DFT results

| Compound | Symmetry | Functional | Electron effective mass m* [m_0] |
|---|---|---|---|
| CaAl2HfO6 (calcium aluminum hafnium oxide) | P4/mmm, #123 | PBEsol | 0.55 |